Calculated properties

Compound & Case & Functional & Remark & d_C-H [angstrom] & d_C-Si [angstrom] & Height above the topmost non-hydrogen atom of the adsorbate-free surface [angstrom] \\
\hline
clean m-HfO$_2$(001) & C atom (bonded to 3 H and Si; one of 3 alike) of intact adsorbed SiHMe3, adsorption density 0.95 nm⁻² & r2SCAN+rVV10 & the surface is metastable, as it has a lower form; at best metastable, as a reacted form is lower & 1.09 & 1.86 & 2.9 \\